Computed values

Li4Na2S3 (I4/mmm); vdW-DF3-opt2; ρ 1.90 g cm⁻³; formation energy with respect to competing phases 2 meV per atom
BiNa4H (Cmc21); r²SCAN; ρ 3.50 g cm⁻³; formation energy with respect to competing phases 22 meV per atom; cohesion energy 1.90 eV per atom
ReMoTa2 (Fm-3m); PBEsol; ρ 16.60 g cm⁻³; D(E_F) 0.48 per eV per atom
CsP2 (P21/m); PBEsol; ρ 3.03 g cm⁻³; D(E_F) 0.22 per eV per atom
Ru3Hf2Si (P63/mmc); PBE; ρ 11.92 g cm⁻³; formation energy with respect to competing phases 143 meV per atom; cohesion energy 6.89 eV per atom; D(E_F) 0.67 per eV per atom
LiMg2Pd5B2 (P4/mbm); r²SCAN; ρ 7.68 g cm⁻³; formation energy with respect to competing phases 102 meV per atom; cohesion energy 4.23 eV per atom; D(E_F) 0.28 per eV per atom
Na2W2O7 (P-1); r2SCAN+rVV10; ρ 5.89 g cm⁻³; formation energy with respect to competing phases -4 meV per atom; cohesion energy 5.90 eV per atom
LuOCl (P4/nmm); optB86b-vdW; ρ 7.87 g cm⁻³; formation energy with respect to competing phases 49 meV per atom
TcNb3H8 (Pm-3m); r²SCAN; ρ 7.07 g cm⁻³; formation energy with respect to competing phases 20 meV per atom; cohesion energy 3.88 eV per atom; D(E_F) 0.30 per eV per atom
Cu2ZnSiSe4 (Pc); r2SCAN+rVV10; ρ 5.34 g cm⁻³; formation energy with respect to competing phases 0 meV per atom; cohesion energy 3.67 eV per atom; vs measured: Cu2ZnSiSe4 (orthorhombic, Pmn21): density 5.22 g/cm³
CdCuCsS2 (I-4m2); r2SCAN+rVV10; ρ 5.14 g cm⁻³; formation energy with respect to competing phases 47 meV per atom; cohesion energy 3.32 eV per atom
RuMoB3 (P63mc); r²SCAN; ρ 7.79 g cm⁻³; formation energy with respect to competing phases 136 meV per atom; cohesion energy 6.38 eV per atom; D(E_F) 0.23 per eV per atom
In2Li3 (R-3m); r²SCAN; ρ 4.39 g cm⁻³; formation energy with respect to competing phases -8 meV per atom; cohesion energy 2.28 eV per atom; D(E_F) 0.20 per eV per atom
Sr2GeSiC6 (P-6m2); r²SCAN; ρ 3.84 g cm⁻³; formation energy with respect to competing phases 44 meV per atom; cohesion energy 6.00 eV per atom; D(E_F) 0.28 per eV per atom
WO2Cl2 (Imm2); r2SCAN+D4; ρ 4.57 g cm⁻³; formation energy with respect to competing phases 8 meV per atom; vs measured: WO2Cl2 (orthorhombic): density 4.67 g/cm³ (298 K)
Pd6Be (I222); r²SCAN; ρ 10.67 g cm⁻³; cohesion energy 4.17 eV per atom; D(E_F) 1.258 per eV per atom
CrAlO3 (R3c); r²SCAN; ρ 4.63 g cm⁻³; formation energy with respect to competing phases 24 meV per atom; cohesion energy 5.97 eV per atom
BiPbIn (P-6m2); r²SCAN; ρ 9.52 g cm⁻³; formation energy with respect to competing phases 115 meV per atom; cohesion energy 2.44 eV per atom; D(E_F) 0.49 per eV per atom
La2AlCl (R-3m); r2SCAN+rVV10; ρ 4.88 g cm⁻³; formation energy with respect to competing phases 152 meV per atom; cohesion energy 4.46 eV per atom; D(E_F) 0.82 per eV per atom
NiAs-type BiRh (P63/mmc); r²SCAN; ρ 12.27 g cm⁻³; D(E_F) 0.61 per eV per atom; vs measured: density 12.65 g/cm³ (pycnometric)
PtBi2 (Fm-3m); r²SCAN; ρ 12.88 g cm⁻³; formation energy with respect to competing phases 70 meV per atom; cohesion energy 3.62 eV per atom; D(E_F) 0.37 per eV per atom; vs measured: PtBi2 (pyrite, Pa-3): density 13.526 g/cm³ (298 K)
ScAuSe2 (R-3m); r2SCAN+rVV10; ρ 6.49 g cm⁻³; formation energy with respect to competing phases 106 meV per atom; cohesion energy 4.51 eV per atom
PaP3 (P63/mmc); r²SCAN; ρ 7.29 g cm⁻³; cohesion energy 4.90 eV per atom; D(E_F) 0.335 per eV per atom
NaPdSb (F-43m); r²SCAN; ρ 6.32 g cm⁻³; formation energy with respect to competing phases 196 meV per atom; cohesion energy 2.93 eV per atom; D(E_F) 0.55 per eV per atom
La2Ga2P (R-3m); r2SCAN+rVV10; ρ 5.91 g cm⁻³; formation energy with respect to competing phases -1 meV per atom; cohesion energy 4.84 eV per atom; D(E_F) 0.34 per eV per atom
K2TeSe4 (C2/m); r2SCAN+rVV10; ρ 4.18 g cm⁻³; formation energy with respect to competing phases -25 meV per atom; cohesion energy 2.90 eV per atom
Pb2OsZr6 (Cmcm); r²SCAN; ρ 9.69 g cm⁻³; formation energy with respect to competing phases 124 meV per atom; cohesion energy 5.56 eV per atom; D(E_F) 0.77 per eV per atom
AlPS4 (P-42c); rev-vdW-DF2; ρ 1.97 g cm⁻³; formation energy with respect to competing phases 41 meV per atom
BaCaPd (Pnma); r²SCAN; ρ 4.24 g cm⁻³; cohesion energy 3.21 eV per atom
CuSe2 (R-3m); PBEsol; ρ 6.11 g cm⁻³; D(E_F) 0.47 per eV per atom
PbIBr (P-6m2); rev-vdW-DF2; ρ 6.64 g cm⁻³
Hf4Cs8AsF21 (Pm); r²SCAN; ρ 5.15 g cm⁻³; formation energy with respect to competing phases 32 meV per atom; cohesion energy 5.01 eV per atom